C8H6N2O2S4 (space group #2), at 2 gigapascals / rVV10 / calculated band-gap energy: 0.82 eV
Cu2RhBr6 (space group R-3) / rVV10 (remark: doubtful) / c: 17.62 Å
Au3CoIn2 (space group #156) / PET-OMat-S (machine-learned potential) / cell volume per atom: 18.9 Å^3/atom
CaS2 (space group #15) / GW (G0W0@PBE) / calculated direct band gap: 2.784 eV
LaAu6Si2 (space group #123), biaxially strained by -1.6% in the (001) plane / r2SCAN+rVV10 / electronic density of states near the Fermi level (within about 0.2 eV): 0.338 states/eV per atom / average in-plane normal stress (+ tensile, − compressive): -0.493 GPa
CoNiB2 (space group #38) / GGA-PBEsol / lattice parameter a: 2.976 Å / unit cell dimension b: 2.871 Å / c: 7.216 Å / calculated density: 7.502 g/cm^3 / nearest-neighbor distance averaged over all atoms: 1.932 Å
La3CuHfS7 (space group #173) / HSE (remark: doubtful: it relaxed to a cell whose proportions differ from the given one's by over 8%) / calculated direct band gap: 3.131 eV / reciprocal of the direction-averaged inverse hole effective mass: 1.125 mₑ
Nb3Ga2 (space group #127), constrained to the Hf3Ga2 lattice / HSE / calculated band-gap energy: 0.00 eV